First-principles data

intermetallic RuIrCu (P4/nmm, No. 129)
functional: PET-OMat-S (machine-learned potential)
C44: 137.2 GPa
Hill-averaged Poisson ratio: 0.270
polycrystalline longitudinal sound velocity: 5.205 km s⁻¹
transverse wave speed c_T in a polycrystalline solid: 2.922 km s⁻¹
Debye temperature from elastic constants: 406.4 K

yttrium scandium gallium nitride (Y₃Sc₂Ga₂N₇) (R3̄m, No. 166)
functional: PBEsol
C13: 98.77 GPa
C33: 369.5 GPa
C44: 84.85 GPa
Hill-averaged Poisson ratio: 0.309
polycrystalline longitudinal sound velocity: 7.150 km s⁻¹
transverse wave speed c_T in a polycrystalline solid: 3.761 km s⁻¹

intermetallic MgAgZn (I4mm, No. 107), on the lattice of MgRhZn
functional: PBEsol
ρλ perpendicular to the c-axis: 9.030 10⁻¹⁶ Ω m²
ρ_0λ along c: 12.61 10⁻¹⁶ Ω m²

magnesium mercury sulfide (MgHg₂S₃) (Cc, No. 9), +1.2% uniaxial strain along [010]
functional: r2SCAN
volume per atom: 24.9 Å³ per atom